First-principles data

[transition-state theory on optB88-vdW//r2SCAN+rVV10] bare Ru(0001), reaction Ru(chd)(CO)3 → C9H7O3Ru* + H* (by C-H scission; Ru(chd)(CO)3 = tricarbonyl(1,3-cyclohexadiene)ruthenium) at a full inhibitor layer of butanethiol (bound by BuSH → C4H9S* + ½ H2; 5.7 per nm²), less one molecule per cell,, 1.57 nm² cell, gas at 10 Pa (remark: not checked against measurements; a product has no bond to the surface, and might desorb; an unconfirmed saddle; with estimated vibrations): log10 of the reverse rate constant in s⁻¹ (250 °C) = 8.5
[transition-state theory on optB88-vdW//r2SCAN+rVV10] bare (110) face of tungsten, reaction Si(OH)(OtBu)3 → C12H27O4Si* + H* (by C-H scission; Si(OH)(OtBu)3 = tris(tert-butoxy)(hydroxy)silane), 1.13 nm² surface unit cell, gas-phase pressure of 10 Pa (remark: r2SCAN+rVV10 missed its lab check on sticking probabilities; crowded by its periodic images; with estimated vibrations): log10 of the reverse rate constant in s⁻¹ (250 °C) = 3.2, log10 of the reaction probability per collision (250 °C) = 0.0
[transition-state theory on r2SCAN+rVV10] clean TiN(100), reaction [C4H9S]* + WCl5 → Cl* + [C4H9S]WCl4 at a full inhibitor layer of butanethiol (bound by BuSH → C4H9S* + ½ H2; 5.6 per nm²), 1.78 nm² surface unit cell, gas-phase pressure of 10 Pa (remark: not checked against measurements; from a constrained structure, not a true saddle; in the adsorbed product the ligand only bridges to the surface; other bonds change too; the reference layer relaxed to a lower form; the top may be a constrained point on the way into the layer; with estimated vibrations): log10 of the reverse rate constant in s⁻¹ (400 °C) = -0.4